{"compound": "monoclinic Hf2TiSi2", "space_group": "C2/m, no. 12", "method": "DFT (PBEsol)", "bulk modulus [GPa]": 148}
{"compound": "trigonal Nb4Al3Mo2", "space_group": "P-3m1, no. 164", "method": "MACE-MPA-0 (machine-learned potential)", "bulk modulus [GPa]": 195}
{"compound": "C21H12OS2", "space_group": "P2/c", "method": "r²SCAN+D3(BJ)", "lowest optical phonon at the zone centre (negative if imaginary) [cm⁻¹]": 30.11}
{"compound": "hexagonal Nb3Hf3GeSi2", "space_group": "P-62m, no. 189", "method": "PET-OMat-S (machine-learned potential)", "elastic constant C44 [GPa]": 81.58, "Poisson's ratio (Hill average)": 0.287, "longitudinal speed of sound in a polycrystal [km/s]": 5.176, "transverse speed of sound in a polycrystal [km/s]": 2.830, "elastic Debye temperature [K]": 358.4}
{"compound": "orthorhombic FePt2B", "space_group": "Pnma, no. 62", "method": "DFT (PBEsol)", "density [g/cm³]": 15.67, "mean distance to the nearest neighbour [Å]": 2.123, "lattice constant a [Å]": 5.391, "lattice constant b [Å]": 7.375, "lattice constant c [Å]": 4.870, "mean distance from the Pt site to its 2 nearest neighbours [Å]": 2.175}
{"compound": "rhombohedral Bi", "space_group": "R-3m", "system": "-2% biaxial strain in the (10-10) plane", "method": "WC", "remark": "doubtful: this method may have relaxed the cell to another structure than the given one", "energy relative to the unstrained cell [meV/atom]": 2.455, "mean in-plane stress, positive in tension [GPa]": -0.296}
{"compound": "triclinic PdTe2Br6", "space_group": "P-1, no. 2", "system": "at 2 GPa", "method": "r²SCAN+D3(BJ)", "hole mass (harmonic mean over directions) [m_e]": 0.878}
{"compound": "orthorhombic LiMnN", "space_group": "Pmn2_1, no. 31", "system": "on the lattice of LiFeN", "method": "HSE06 hybrid DFT", "computed band gap [eV]": 0.00}